{"compound": "Bi1 In1 O2 Sc1", "space_group": "I4mm, #107", "system": "under biaxial strain of -1.2% in the (001) plane", "method": "r²SCAN", "lowest ω_opt(Γ) (< 0 if imaginary) [cm⁻¹]": -25.91}
{"compound": "CuSnO3", "space_group": "Pnma", "method": "SevenNet-l3i5 (machine-learned potential)", "lowest ω_opt(Γ) (< 0 if imaginary) [cm⁻¹]": -149.4}
{"compound": "Sb3 Y1 Zn3", "space_group": "P63/mmc, #194", "method": "GGA-PBEsol", "lowest ω_opt(Γ) (< 0 if imaginary) [cm⁻¹]": -47.45}
{"compound": "ScZrRuPt", "space_group": "F-43m", "system": "+2% biaxial strain in the (001) plane, other dimensions held", "method": "GGA-PBEsol", "lowest ω_opt(Γ) (< 0 if imaginary) [cm⁻¹]": 98.20}
{"compound": "Ag1 Al2 Au1 Ti2", "space_group": "P-6m2, #187", "method": "PET-OMAD-S (machine-learned potential)", "lowest ω_opt(Γ) (< 0 if imaginary) [cm⁻¹]": 66.44}
{"compound": "As1 Cd4 Cs1 P2", "space_group": "P4/mmm, #123", "method": "SG4", "lowest ω_opt(Γ) (< 0 if imaginary) [cm⁻¹]": 36.66}
{"compound": "Mo1 Nb3 W4", "space_group": "Cm, #8", "method": "PET-MAD-S 1.6 (machine-learned potential)", "lowest ω_opt(Γ) (< 0 if imaginary) [cm⁻¹]": 127.2}
{"compound": "Al3 In2 N5", "space_group": "R3m, #160", "system": "under 15 GPa pressure", "method": "r²SCAN", "lowest ω_opt(Γ) (< 0 if imaginary) [cm⁻¹]": 56.36, "mean electronic dielectric constant ε_∞": 5.181, "zero-frequency electronic refractive index (directional average)": 2.276}
{"compound": "In1 La3 O1", "space_group": "P4/mmm, #123", "method": "MACE-MPA-0 (machine-learned potential)", "lowest ω_opt(Γ) (< 0 if imaginary) [cm⁻¹]": 66.36}
{"compound": "Al3 Ir1 Ti2", "space_group": "R-3m, #166", "method": "r²SCAN", "lowest ω_opt(Γ) (< 0 if imaginary) [cm⁻¹]": 100.8}
{"compound": "Au1 Pd2 Zn3", "space_group": "P4/mmm, #123", "system": "under 2.5 GPa pressure", "method": "HSE", "lowest ω_opt(Γ) (< 0 if imaginary) [cm⁻¹]": 63.04}
{"compound": "β-cristobalite silica", "space_group": "I-42d, #122", "system": "under biaxial strain of +1.5% in the (110) plane", "method": "GGA-PBEsol", "lowest ω_opt(Γ) (< 0 if imaginary) [cm⁻¹]": 117.6}
{"compound": "Ag1 Al1 S4 Sn1", "space_group": "I-4, #82", "method": "GGA-PBEsol", "lowest ω_opt(Γ) (< 0 if imaginary) [cm⁻¹]": 58.06, "mean electronic dielectric constant ε_∞": 6.828, "zero-frequency electronic refractive index (directional average)": 2.613, "birefringence (n_e − n_o)": -0.040}
{"compound": "SrCu4P2", "space_group": "R-3m", "method": "MACE-MPA-0 (machine-learned potential)", "lowest ω_opt(Γ) (< 0 if imaginary) [cm⁻¹]": 80.22}
{"compound": "In1 Sb1 Te3", "space_group": "R3m, #160", "system": "+1.5% shear deformation between [1-100] and [0001]", "method": "rVV10", "lowest ω_opt(Γ) (< 0 if imaginary) [cm⁻¹]": 37.01}
{"compound": "Z-phase TaCrN", "space_group": "P4/nmm", "method": "MACE-MPA-0 (machine-learned potential)", "lowest ω_opt(Γ) (< 0 if imaginary) [cm⁻¹]": 74.64}
{"compound": "N1 Pt1 Sc1 Ti2", "space_group": "I4/mcm, #140", "method": "GGA-PBEsol", "lowest ω_opt(Γ) (< 0 if imaginary) [cm⁻¹]": 70.04, "300 K lattice-scattering resistivity in the basal plane [micro-ohm cm]": 48.85, "phonon contribution to the c-axis resistivity at 300 K [micro-ohm cm]": 24.65, "λ": 0.206, "electronic mean free path ℓ at 300 K [nm]": 7.155}
{"compound": "S1 Se2", "space_group": "C2, #5", "system": "under biaxial strain of -0.5% in the (010) plane", "method": "r2SCAN+D3(BJ)", "remark": "doubtful: it relaxed to a cell whose proportions differ from the given one's by over 8%", "lowest ω_opt(Γ) (< 0 if imaginary) [cm⁻¹]": 110.4}
{"compound": "aluminum", "space_group": "P6/mmm, #191", "method": "EAM (force field)", "lowest ω_opt(Γ) (< 0 if imaginary) [cm⁻¹]": 33.31}
{"compound": "Hf2N", "space_group": "Pnnm", "method": "HSE", "lowest ω_opt(Γ) (< 0 if imaginary) [cm⁻¹]": 68.87}
{"compound": "As4 Se5", "space_group": "P21/m, #11", "system": "under 3 GPa pressure", "method": "MACE-MPA-0+D3(BJ) (machine-learned potential)", "lowest ω_opt(Γ) (< 0 if imaginary) [cm⁻¹]": 13.66}
{"compound": "F1 Pd1 Se2", "space_group": "C2221, #20", "system": "+3% axial strain in the [100] direction", "method": "r²SCAN", "lowest ω_opt(Γ) (< 0 if imaginary) [cm⁻¹]": 62.35}
{"compound": "Ca1 Ga1 Sr1 Zn1", "space_group": "Amm2, #38", "method": "GGA-PBEsol", "lowest ω_opt(Γ) (< 0 if imaginary) [cm⁻¹]": 101.8}
{"compound": "C1 Ru2 Y1 Zn2", "space_group": "P4/mmm, #123", "method": "SevenNet-0 (machine-learned potential)", "lowest ω_opt(Γ) (< 0 if imaginary) [cm⁻¹]": 89.44}
{"compound": "PdAl4Si", "space_group": "P4/mmm", "method": "GGA-PBEsol", "lowest ω_opt(Γ) (< 0 if imaginary) [cm⁻¹]": 136.5}
{"compound": "Ag1 Hf1 Pd1 Sn1", "space_group": "F-43m, #216", "method": "HISS", "lowest ω_opt(Γ) (< 0 if imaginary) [cm⁻¹]": 99.27}
{"compound": "CdHg4Se3Te2", "space_group": "Imm2", "system": "+1.6% biaxial strain in the (001) plane, other dimensions held", "method": "Stillinger-Weber (force field)", "lowest ω_opt(Γ) (< 0 if imaginary) [cm⁻¹]": 33.87}
{"compound": "B3N2P", "space_group": "I-4m2", "system": "-0.75% biaxial strain in the (110) plane", "method": "r²SCAN", "lowest ω_opt(Γ) (< 0 if imaginary) [cm⁻¹]": 368.5}
{"compound": "Al3 Cu1 Ti2", "space_group": "R-3m, #166", "system": "under biaxial strain of +0.75% in the (11-20) plane", "method": "HSE", "lowest ω_opt(Γ) (< 0 if imaginary) [cm⁻¹]": 115.9}
{"compound": "Cl5 Cs2 I1 Sn2", "space_group": "Amm2, #38", "method": "r²SCAN", "lowest ω_opt(Γ) (< 0 if imaginary) [cm⁻¹]": -76.06}
{"compound": "Hf1 S1 Se3 Ti1", "space_group": "P3m1, #156", "method": "rVV10", "lowest ω_opt(Γ) (< 0 if imaginary) [cm⁻¹]": 24.90}
{"compound": "solid hydrogen peroxide (HO)", "space_group": "P41212, #92", "system": "under 4 GPa pressure", "method": "MACE-MPA-0+D3(BJ) (machine-learned potential)", "lowest ω_opt(Γ) (< 0 if imaginary) [cm⁻¹]": 82.18}